r2SCAN+rVV10 predicts that tetragonal Th$_{3}$Bi$_{2}$O$_{8}$I$_{2}$ [I4mm, tetragonal] has a computed band gap of 2.05 eV. r2SCAN gives tetragonal Ni$_{2}$MgSi$_{2}$ [I4/mmm, tetragonal] a formation energy per atom of -0.40 eV per atom. r2SCAN+U predicts that monoclinic VMn$_{2}$O$_{5}$ [C2/c, monoclinic] has a formation energy per atom of -2.20 eV per atom. r2SCAN gives orthorhombic AlK$_{5}$O$_{4}$ [Pmmn, orthorhombic] (no spin) a volume per atom of 19.0 Å³ per atom. PBE gives Fe2As [P-62m] a largest atomic magnetic moment of 2.34 μ_B, a magnetic polarization J of 0.96 T, an absolute spin polarisation at the Fermi level of 80 % and a min(E$_{non}$-FM) − E$_{FM}$ of 48 meV per magnetic atom. When Fe2As (Cu2Sb type, P4/nmm) is measured, the ordered moment is 2.05 μB (for Fe, site M(II)). HSEsol predicts that AgTm2NaTe4 [C2/m] has a density ρ of 7.10 g/cc and an energy above the convex hull of competing phases of 44 meV/atom. r2SCAN predicts that trigonal Pa$_{2}$SrO$_{6}$ [P3$_{1}$12, trigonal] has a formation energy per atom of -3.84 eV per atom. r2SCAN gives orthorhombic FeWSi [Cmcm, orthorhombic] (no spin) a volume per atom of 12.1 Å³ per atom.